Calculated properties

orthorhombic carbon dioxide in Cmce, N_O | r²SCAN+rVV10, against HSE06's band edges | depth of the deepest CTL from the closest band edge: 3.92 eV | donor ionization energy: 8.20 eV | E_A − E_V: 4.52 eV | classical carrier capture barrier ΔE_b: 7.22 eV | acceptor-related emission peak energy: 3.98 eV
Sr3SiO in Pnma, interstitial H | r²SCAN+rVV10, against HSE06's band edges | depth of the deepest CTL from the closest band edge: 0.13 eV | donor ionization energy: 0.13 eV | E_A − E_V: 0.58 eV | H⁺ interstitial formation energy at the valence band edge: 0.37 eV
Mg6Pd5HfBr36 in C2, Li on Mg's site | r²SCAN+rVV10, against HSE06's band edges | depth of the deepest CTL from the closest band edge: 0.85 eV | E_A − E_V: 0.85 eV
chalcopyrite beryllium silicon nitride, Beᵢ | r²SCAN, against HSE06's band edges | depth of the deepest CTL from the closest band edge: 0.20 eV